Simulation summary

Pd2Pt4Ge3 (space group Amm2), (010) surface, 11.5 Å film by PBE → mean NN distance 2.504 Å, film thickness t from the outermost nuclear positions 9.918 Å, separation of the closest pair of atoms 2.403 Å
stishovite (SiO2), (001) facet, thickness t = 8.1 Å by PBE → surface energy 2.5 J m⁻² [experiment: SiO2 (amorphous): mean surface energy 0.27 J/m² (surface enthalpy)]
Na4SiO4 (space group P-1) by LAK (remark: doubtful: it includes the strain energy of another functional's geometry) → formation energy per atom -2.3 eV atom⁻¹ [experiment: formation enthalpy -503.5 kcal/mol (298 K)]
β-Si3N4 (0001) surface (space group P63/m, no. 176), thickness t = 4.4 Å by vdW-DF-cx → electron affinity χ 4.6 eV [experiment: Si3N4 (amorphous): electron affinity 2.1 eV]
Ta3NbSi4C8 (space group I-4m2, no. 119), neutral Si antisite on the Ta site (Si_{Ta}) (site 2 of 2), 32-atom host supercell by r2SCAN+rVV10 → density of states within about 0.4 eV of the Fermi energy 0.467 states/eV per atom
GeSi2C2Sn (100) surface (space group Imm2, no. 44), thickness t = 6.2 Å by SevenNet-l3i5 (machine-learned potential) → surface energy 1.3 J m⁻²
ordered Sn0.2Si0.8C (space group R3m, no. 160), neutral vacant C site (Va_{C}) (site 4 of 5), 40-atom host supercell by r2SCAN0 → theoretical largest spacing between adjacent energy levels near the Fermi level 1.163 eV, theoretical energy gap between occupied and unoccupied states 0.000 eV
ordered Si1.5Ge0.5C (space group Cc, no. 9) by PBEsol → a 5.798 Å, lattice parameter b 10.08 Å, unit cell dimension c 5.719 Å, ρ_calc 3.794 g/cm3, mean NN distance 1.978 Å, lattice parameter β (conventional cell) 108.6 °
Si9C (space group R3m, no. 160) by LDA → density of states within about 0.4 eV of the Fermi energy 0.083 states/eV per atom
Ti3CoPt2GeSi2 (space group Amm2) by PET-OMat-S (machine-learned potential) → polycrystalline shear wave velocity 2.941 km/s, θD from the mean sound velocity 399.7 K
GaN (10-10) surface, thickness t = 8.3 Å by PBEsol → surface energy 1.8 J m⁻²
O3-NaTiO2, Co at the Ti position (Co_{Ti}), site fraction 1/7 by PBE (remark: doubtful) → spin polarization near EF 56.17 %, M_tot per cell 5.995 Bohr magnetons, maximum site-projected spin moment 2.044 Bohr magnetons
Hf2Zr3C2N3 (010) surface (space group Immm, no. 71), thickness t = 9.1 Å by PBE → work function Φ 2.3 eV
ordered ZnS0.75Se0.25 (11-20) surface (space group P3m1, no. 156), thickness t = 3.8 Å by r2SCAN → electron affinity χ 2.9 eV
CuI (space group P3m1, no. 156), Te at the I position (Te_{I}) (site 3 of 6), 5.56% Te-doped by PBE+D3(BJ) → a 4.060 Å, unit cell dimension c 21.09 Å, average distance from the impurity site to the 4 nearest atoms 2.570 Å, relative variation of the volume per atom -0.311 %
Ge2N2O, film, in (110) orientation,, ≈9 Å thick, N → Sb substitution at the outermost N sites by PBE → ionization potential (IP) 4.8 eV